First-principles data

| crystal | space group | case | functional | remark | result |
|---|---|---|---|---|---|
| Y3ZrO | Pm-3m, no. 221 | - | DFT (r2SCAN) | - | average DOS within approximately ±0.4 eV of the Fermi level 1.140 states/eV per atom |
| (10-11) tricalcium dinitride surface | P-3m1, no. 164 | film thickness 14.8 Å | hybrid DFT (HSE06) | - | ionisation energy 2.82 eV |
| Hf3Zr2Se6Te4 | P3m1, no. 156 | neutral missing Se atom (site 1 of 6), vs. pure elements, 45 atoms/cell | SevenNet-0 (machine-learned potential) | doubtful: it includes the strain energy of another functional's geometry | defect formation enthalpy ΔH_f 2.78 eV |
| (100) Ca2Au2Al surface | C2/c, no. 15 | film thickness 19.7 Å | hybrid DFT (HSE06) | - | average DOS within approximately ±0.2 eV of the Fermi level 0.440 states/eV per atom |